Calculated properties

| Formula | Space group | Case | Theory | Result |
|---|---|---|---|---|
| La2ZnTiO6 | P2_1/c | - | DFT-r2SCAN | mass density 6.54 g/cm3; signed distance to the hull of all other phases (positive above) -2 meV atom⁻¹; E_coh 6.38 eV atom⁻¹ |
| CaZn2F6 | P-31m | (10-11) face | r2SCAN+rVV10 | γ_surf 0.7 J/m^2 |
| Sc5Se4S | R-3m | spin-orbit: if heavy | anisotropic Eliashberg theory in r2SCAN | anisotropic Eliashberg T_c (r2SCAN, with any spin-orbit correction) 1.5 K |
| B2 NiSi | Pm-3m | - | phonons alone in r2SCAN, at 300 K | electron mean free path λ at 300 K (r2SCAN, with any SOC correction) 6.6 nm; r2SCAN electron-phonon resistivity at 300 K, SOC-corrected where applicable 19.46 μΩ-cm |
| Sc6N5 | C2/m | - | DFT-r2SCAN | magnetic moment per atom 0.0 μ_B/atom |
| MgAl | P4/mmm | - | DFT-r2SCAN | V/N 19 Å³/atom |
| La5IrSe4 | I4/m | - | DFT-r2SCAN | formation energy per atom -2.0 eV atom⁻¹ |
| ScInTe3 | Cmc2_1 | - | G0W0 with spin-orbit coupling | theoretical energy gap 1.4 eV |
| Au2GeF8 | P-1 | - | r2SCAN+rVV10 | formation energy per atom -1.7 eV atom⁻¹ |
| Mg3Fe8Al | P3m1 | - | DFT-r2SCAN | formation energy per atom 0.1 eV atom⁻¹ |
| Ni2CoSe4 | Cm | - | r2SCAN+rVV10 | formation energy per atom -0.3 eV atom⁻¹ |
| Ba3Ge2N2 | P2_1/m | - | r2SCAN+rVV10 | mass density 5.43 g/cm3; signed distance to the hull of all other phases (positive above) -25 meV atom⁻¹; E_coh 4.29 eV atom⁻¹; density of states at the Fermi energy 0.20 per eV per atom |